{"formula": "Li4Pd3", "sg": "#166", "xc": "vdW-DF-cx", "magnetization M [Bohr magnetons per atom]": 0.00}
{"formula": "NaSm3Ti2Sb2O14", "sg": "#13", "xc": "r2SCAN meta-GGA", "remark": "4f moments left out", "magnetization M [Bohr magnetons per atom]": 0.00}
{"formula": "Co2P5O15", "sg": "#13", "xc": "r²SCAN+U", "remark": "the magnetic order is undecided", "magnetization M [Bohr magnetons per atom]": 0.00}
{"formula": "La2Rh", "sg": "#166", "xc": "r2SCAN meta-GGA", "remark": "the magnetic order is undecided", "magnetization M [Bohr magnetons per atom]": 0.14}
{"formula": "InGeO3", "sg": "#162", "xc": "r²SCAN+rVV10", "magnetization M [Bohr magnetons per atom]": 0.00}
{"formula": "Sc3IrO", "sg": "#63", "xc": "r2SCAN meta-GGA", "magnetization M [Bohr magnetons per atom]": 0.00}
{"formula": "CdInCrS4", "sg": "#74", "xc": "r2SCAN meta-GGA", "magnetization M [Bohr magnetons per atom]": 0.00}
{"formula": "CaPtCd", "sg": "Pnma", "xc": "r2SCAN meta-GGA", "magnetization M [Bohr magnetons per atom]": 0.00}
{"formula": "CaAg2O4", "sg": "#88", "xc": "r²SCAN+U", "magnetization M [Bohr magnetons per atom]": 0.00}
{"formula": "tolovkite (IrSbS)", "sg": "#198", "xc": "r²SCAN+rVV10", "magnetization M [Bohr magnetons per atom]": 0.00}
{"formula": "SrCo2As2", "sg": "#139", "xc": "r2SCAN meta-GGA", "magnetization M [Bohr magnetons per atom]": 0.00}
{"formula": "stannite Cu2CdSiTe4", "xc": "HSE06 hybrid DFT", "magnetization M [Bohr magnetons per atom]": 0.00}